Computed values

Calculations on an O atom (bonded to 2 In and 2 Zn at 1.97 to 2.25 Å) in amorphous indium zinc oxide with an atomic In:Zn ratio of 1:2 (quenched, defect-free, sample ID 6) with LAK on r2SCAN geometries (remark: such values missed their lab check; a learned potential made the glass) yield a quadrupole coupling C_Q of ¹⁷O of 5.12 MHz.
Calculations on an ordered monolayer of the carboxylic acid C9H18O2 (R-COOH → RCOO* + ½ H2, R = octyl) on clean Ru(101̄0) (molecules packed at 3.49 per nm², 2 to a cell) with rev-vdW-DF2 yield a number of gauche bonds in the tails of 0 per cell, a mean number of bonds to the surface of 2 per molecule and a mean bond length from the molecule's O to the surface's Ru of 2.07 Å.
With optB86b-vdW on r2SCAN geometries, we obtain for Ga replacing Mo in MoC (P6̄m2) (rich limits from the elemental reference phases or the onset of spontaneous vacancy formation, neglecting secondary compound phases) (remark: not checked against measurements) a solution energy (Mo-rich, Ga from bulk Ga) of 4.22 eV and a solution energy (C-rich, Ga from bulk Ga) of 3.77 eV.
With HSE06 (partly with r2SCAN force constants) + T-matrix and Boltzmann transport, we obtain for Ca replacing C in 4H-SiC (P6₃mc) (4H, h-site C, charge +3, 1 unpaired electron, off-site relaxation of Ca, defect density 1e20 cm⁻³, without scattering by free carriers) (remark: the same calculation in r2SCAN missed its lab check on dopants that give free carriers; leaves out scattering by the defect's spin or reorientation; rough, as its electronic state depends on the k-points) a mean phonon-defect scattering rate from the mass change alone (2 THz) of 0.075 ns⁻¹, a mean phonon-defect scattering rate from the mass change alone (3 THz) of 0.42 ns⁻¹, a mean phonon-defect scattering rate from the mass change alone (4 THz) of 1.5 ns⁻¹, a mean phonon-defect scattering rate from the mass change alone (6 THz) of 13 ns⁻¹, a mean phonon-defect scattering rate from the mass change alone (8 THz) of 70 ns⁻¹ and a mean phonon-defect scattering rate from the mass change alone (12 THz) of 29 ns⁻¹.
With r2SCAN on r2SCAN+rVV10 geometries, we obtain for an Al atom (bonded to 2 C and Cl, and to F of the surface) of intact adsorbed AlMe2Cl on fluorinated (1̄11) face of monoclinic-phase HfO₂ carrying 18.3 fluorine atoms per square nanometer (at a coverage of 0.76/nm²) (remark: the surface is metastable, as it has a lower form; a bond of the surface opens) a Bader charge of Al (ground state) of 2.32 e, a Bader charge of Al (with the core hole, counting its charge) of 2.44 e and an adsorbate's gain of Bader electrons with the core hole (which overstates the charge transfer) of 0.15.
With rev-vdW-DF2, we obtain for a single WSe₂ layer in the AcA position atop an AbA CaC-stacked MoSe₂ homobilayer (sites labeled bottom to top, uppercase for anions and lowercase for cations, strained to the same lattice parameter) (remark: not checked against measurements; sensitive to the choice of valence shells) an interlayer binding energy (per interface) of 22.82 meV/Å².
Calculations on the vapor-phase ligand metathesis of MoH₂Cl₃ with BH₃ giving MoH₃Cl₂ and BH₂Cl with PBE0-D3(BJ)//ωB97X-D3(BJ) (remark: not checked against measurements) yield a reaction enthalpy at 298 K of 0.5 kJ/mol.
Calculations on the recoil ejection of Cl from the surface of initially bare cubic TaN(100), then modified (added Cl: 1.3 per nm²) (outermost Cl atom with 1 Cl-Ta bond to the surface, 4.672 eV recoil along the outward surface normal, 0.77 nm² cell, 0 K, single trajectory) with r2SCAN molecular dynamics (remark: the fragment may still share charge with the slab where its flight was stopped) yield a kinetic energy of the Cl along the normal (at 10.37 fs) of 3.98 eV, a kinetic energy of the Cl along the normal (at 22.63 fs) of 3.01 eV, a kinetic energy of the Cl along the normal (at 36.84 fs) of 2.24 eV, a kinetic energy of the Cl along the normal (at 50.3 fs) of 1.83 eV and a kinetic energy of the Cl along the normal (at 67.14 fs) of 1.53 eV.
With transition-state theory with Eckart tunneling on ωB97M-V//ωB97X-D3(BJ), we obtain for the gas-phase reaction Co(acac)2 + SiHCl₃ → Co(SiCl₃)(acac) + Hacac (Hacac: acetylacetone (enol), acac: acetylacetonate) (remark: not checked against measurements) a log10 of the rate constant in cm³ molecule⁻¹ s⁻¹ (100 °C, high-pressure limit) of -33.8, a log10 of the rate constant in cm³ molecule⁻¹ s⁻¹ (200 °C, high-pressure limit) of -29.8, a log10 of the rate constant in cm³ molecule⁻¹ s⁻¹ (300 °C, high-pressure limit) of -27.2 and a log10 of the rate constant in cm³ molecule⁻¹ s⁻¹ (400 °C, high-pressure limit) of -25.3.
With TASK, we obtain for interstitial oxygen near the interface between amorphous Al₂O₃ and the underlying amorphous In₃GaZn₂O₈ (depth 6.2 Å in a-In₃GaZn₂O₈ from interface 2, q = +2: 1 In and 2 O neighbours, q = -2: 2 In and 1 Zn neighbours) (remark: one site in one model; a metastable level in HSE06; the glass itself may hold the carrier; the defect moves or rebonds away from this site; its depth differs with its charge; the same calculation in HSE06 missed its lab check) a transition level above valence band of amorphous In3GaZn2O8 (0/-1) of 0.71 eV.
Calculations on a C atom (bonded to H, 2 C and Sr; one of 10 alike) of intact adsorbed SrCp2 on hydroxylated α-cristobalite SiO₂(101) (single silanols, 4.9 OH/nm²) (at a coverage of 0.61/nm²) with r2SCAN ΔSCF on r2SCAN+rVV10 geometries (remark: not checked against measurements) yield a core-level C 1s binding-energy shift (relative to C bonded to H, 2 C and Sr in gaseous SrCp2) of -1.15 eV, an initial-state part of the C 1s shift (relative to C bonded to H, 2 C and Sr in gaseous SrCp2) of -0.43 eV and a final-state (screening) part of the C 1s shift (relative to C bonded to H, 2 C and Sr in gaseous SrCp2) of -0.72 eV.
With HSE06 + one-dimensional multiphonon theory, we obtain for Tc replacing Ga in ZB GaAs (total magnetization (μB): 1 for q = +1, 0 for q = 0) (remark: other routes probably dominate; such values missed their lab check badly, and real capture can be far faster) a direct multiphonon capture cross-section at 300 K (hole capture at charge 0) of 1.1e-17 cm², a direct multiphonon capture cross-section at 150 K (hole capture at charge 0) of 1.4e-17 cm², a direct multiphonon capture cross-section at 450 K (hole capture at charge 0) of 9.4e-18 cm², a direct multiphonon capture coefficient at 300 K (hole capture at charge 0) of 1.7e-10 cm³/s and an activation energy of the capture cross-section near 300 K (hole capture at charge 0) of -0.01 eV.
With DFT (r2SCAN), we obtain for an In atom (neighbours O at 2.07, 2.07, 2.07 and 2.13 Å; nearest metal Zn at 3.22 Å; 2.13 Å from the defect) at an O vacancy (charge +2; the missing O was bonded to 2 In and 2 Zn; nearest metals In at 2.1 Å, In at 2.2 Å, Zn at 2.4 Å, Zn at 2.7 Å and Zn at 3.3 Å) in amorphous In-Zn oxide (In:Zn = 1:1) (remark: not checked against measurements; a learned potential made the glass; without the cell's charged background, about 0.2 eV higher per unit of positive charge; with the core hole its sign may differ) an initial-state In 1s binding-energy shift (relative to its element's mean in the defect-free film) of 0.39 eV and an initial-state In 1s binding-energy shift (relative to the same atom without the defect) of 0.63 eV.
Calculations on an O atom (bonded to 3 Ga at 1.82 to 1.99 Å) in a-Ga₂O₃ (quenched, defect-free, sample ID 5) with r2SCAN with semicore states (remark: such values missed their lab check; a learned potential made the glass) yield a quadrupole coupling C_Q of ¹⁷O of 5.36 MHz.
With DD-r2SCAN, we obtain for the Bi-O pair (Bi_Ge–Oᵢ) in Ge-I (total magnetization (μB): 1 for q = 0, 0 for q = -1) (remark: one charge is never the lowest (negative U); the pair isn't bound at some charges; such values missed their lab check) a relaxation energy (charge 0, from the geometry of charge -1) of 0.22 eV, a Huang Rhys factor (charge 0, from the geometry of charge -1) of 24, an effective phonon energy (charge 0, along the 0/-1 configuration coordinate) of 9 meV, a relaxation energy (charge -1, from the geometry of charge 0) of 0.42 eV, a Huang Rhys factor (charge -1, from the geometry of charge 0) of 27 and an effective phonon energy (charge -1, along the 0/-1 configuration coordinate) of 15 meV.
With HSE06-D3(BJ)//r2SCAN+rVV10, we obtain for the etch step (*Si)3Si(CH3) + HCl(g) → (*Si)2SiCl(CH3) + *SiH (HCl breaking the Si-Si back bond) on (111)-oriented silicon in which every top surface atom carries one H atom (periodic slab with a lateral area of 1.15 nm²) (remark: not checked against measurements) an adsorption energy before reaction (negative if bound) of -0.19 eV and a reaction energy (from the separated reactants to the product) of 0.27 eV.
Calculations on Y on Al's site next to Zr on Al's site in alpha-Al2O3 (R-3c) (in its lowest form at each charge) with DFT (r2SCAN) (remark: the supercell may bias an open shell's anisotropy; not checked against measurements) yield a lowest principal value of the elastic dipole (positive if it expands the crystal) (charge 0) of 29.8 eV, a middle principal value of the elastic dipole (positive if it expands the crystal) (charge 0) of 47.8 eV and a highest principal value of the elastic dipole (positive if it expands the crystal) (charge 0) of 47.8 eV.
With optB88-vdW//rev-vdW-DF2, we obtain for the reaction Ru(chd)(CO)3* → Ru(cyclo[CH2CHCHCHCHCH])(CO)3* + H* on Al-terminated RuAl(100) precovered with 1.9 CH3CH(CH2)CH3 per nm² (1.61 nm² cell, chd: 1,3-cyclohexadiene) (remark: the same calculation in rev-vdW-DF2 missed its lab check on clean surfaces' barriers; it binds differently on the clean surface) an energy of the transition state less that on the clean surface, both relative to the gas of 0.18 eV.
Calculations on a surface O atom (bonded to 3 Ti, and to Mo of the adsorbate; 0.1 Å below the adsorbate-free surface's top heavy atom) beside intact adsorbed MoF6 on bare anatase TiO2(101) (coverage 0.86 per nm²) with r2SCAN ΔSCF on r2SCAN+rVV10 geometries (remark: its lab check passed, but had no case like this; at best metastable, as a reacted form is lower) yield a core-level O 1s binding energy (from the vacuum level of the adsorbate-free surface, calibrated to one measured line) of 536.47 eV, a core-level O 1s binding-energy shift (relative to the substrate's own line) of 0.89 eV, an initial-state part of the O 1s shift (relative to the substrate's own line) of 0.69 eV and a final-state (screening) part of the O 1s shift (relative to the substrate's own line) of 0.20 eV.
With DFT (r2SCAN), we obtain for In (I4/mmm) (bct structure, (011) plane sheared toward [100], with the other stresses relaxed) (remark: in r2SCAN the structure is unstable, or nearly so, even before it's strained; past the peak, where the crystal may have given way) a distance between the In-In neighbours that the load stretches most (at 7.9% shear strain) of 3.590 Å.
With PBE0-D3(BJ)//ωB97X-D3(BJ), we obtain for the reaction of SiF₄ with SiH₂Cl₂ to form SiHCl₂SiF₃ and HF in the gas phase (remark: not checked against measurements) a reaction enthalpy at 298 K of 150.2 kJ/mol.
Calculations on substitutional C on the Ga site near the interface of Al₂O₃ on GaN(0001) (d = 3.3 Å into GaN, interface 1: Ga-polar GaN(0001)/Al₂O₃) with TASK (remark: one site in one model; shallow levels aren't counted; includes a wider rearrangement of the stack) yield a stable charge with the Fermi level at the VBM of GaN of 4 e and a stable charge with the Fermi level at the CBM of GaN of -1 e.
Calculations on a Ga atom (bonded to 5 O at 1.85 to 1.99 Å) in amorphous gallium zinc oxide with an atomic Ga:Zn ratio of 1:1 (quenched, defect-free, sample ID 8) with r2SCAN with semicore states (remark: such values missed their lab check; a learned potential made the glass) yield a quadrupole coupling C_Q of ⁷¹Ga of 14.7 MHz.
Calculations on gaseous RuMeCl (name: chloro(methyl)ruthenium) with binary-encounter-Bethe (BEB) theory on G0W0 levels//ωB97X-D3(BJ) (remark: not checked against measurements; a ground state's spin is unsure) yield an electron-impact ionization rate coefficient (Maxwellian electrons, kT = 2 eV) of 4.4e-16 m³/s, an electron-impact ionization rate coefficient (Maxwellian electrons, kT = 3 eV) of 3.4e-15 m³/s, an electron-impact ionization rate coefficient (Maxwellian electrons, kT = 5 eV) of 2.1e-14 m³/s and an electron-impact ionization rate coefficient (Maxwellian electrons, kT = 10 eV) of 9.9e-14 m³/s.